First-principles data

Q: What does PBE give for LaIrSi3 (space group I4mm)?
A: The N(E) within ~0.2 eV of E_F is 0.327 states/eV per atom.

Q: What does PBEsol give for CoNiSi4 (space group No. 166)?
A: The N(E) within ~0.2 eV of E_F is 0.180 states/eV per atom.

Task: estimate the r2SCAN result for B32 LiZn.
Answer: N(E) within ~0.2 eV of E_F 0.291 states/eV per atom, average electron speed at the Fermi level 10.66 10⁵ m/s, Hill-averaged shear modulus G_H 30.29 GPa, VRH Young's modulus 74.87 GPa, C11 65.49 GPa and C12 38.12 GPa

Task: estimate the PBE result for ordered Hf0.25Ti0.75N (space group No. 65).
Answer: N(E) within ~0.2 eV of E_F 0.423 states/eV per atom

Q: What does WC give for CuAuSn (space group No. 139)?
A: The N(E) within ~0.2 eV of E_F is 0.298 states/eV per atom.

Task: estimate the PBEsol result for TaSiAs (space group No. 129).
Answer: N(E) within ~0.2 eV of E_F 0.243 states/eV per atom, Hill-averaged shear modulus G_H 111.1 GPa, VRH Young's modulus 275.0 GPa, C11 297.0 GPa, C12 119.6 GPa and C13 96.37 GPa

Task: estimate the r2SCAN result for L12 Pt3In (under biaxial strain of -1% in the (001) plane).
Answer: N(E) within ~0.2 eV of E_F 0.704 states/eV per atom, average electron speed at the Fermi level 4.181 10⁵ m/s, polarization-averaged intraband plasma energy 5.019 eV, basal-plane Drude plasma energy ħω_p 5.092 eV, ω_p ∥ c 4.870 eV and orientation-averaged ρλ product 9.499 10⁻¹⁶ Ω m²

Task: estimate the revPBE result for LaNi2Si2 (space group I4/mmm) (on the lattice of LaNi2P2).
Answer: N(E) within ~0.2 eV of E_F 0.770 states/eV per atom

Task: estimate the vdW-DF2 result for Pt7Cu (space group No. 225).
Answer: N(E) within ~0.2 eV of E_F 1.523 states/eV per atom

Task: estimate the r2SCAN result for Ta3VC2 (space group P3m1).
Answer: N(E) within ~0.2 eV of E_F 0.300 states/eV per atom

Task: estimate the PW91 result for MoGeSi (space group Fdd2) (remark: doubtful).
Answer: N(E) within ~0.2 eV of E_F 0.232 states/eV per atom

Q: What does revTPSS give for inverse perovskite Sc3InN?
A: The N(E) within ~0.2 eV of E_F is 0.474 states/eV per atom.

Task: estimate the LDA result for CsCl-type LaTl.
Answer: N(E) within ~0.2 eV of E_F 0.973 states/eV per atom, average electron speed at the Fermi level 2.667 10⁵ m/s, Hill-averaged shear modulus G_H 15.03 GPa, VRH Young's modulus 41.63 GPa, C11 66.84 GPa and C12 56.86 GPa

Q: What does PBE give for WCu2Pt (space group No. 123)?
A: The N(E) within ~0.2 eV of E_F is 1.205 states/eV per atom and the average electron speed at the Fermi level is 2.701 10⁵ m/s.

Experiment gives Ag (Fm-3m) a plasma energy of 9.12 eV (Drude model).
Task: estimate the PBE result for face-centered cubic metallic silver.
Answer: N(E) within ~0.2 eV of E_F 0.268 states/eV per atom, average electron speed at the Fermi level 14.25 10⁵ m/s, polarization-averaged intraband plasma energy 9.105 eV and orientation-averaged ρλ product 8.653 10⁻¹⁶ Ω m²

Q: What does PBEsol give for LaB6 (space group Pm-3m) (at 2.5 GPa)?
A: The N(E) within ~0.2 eV of E_F is 0.127 states/eV per atom.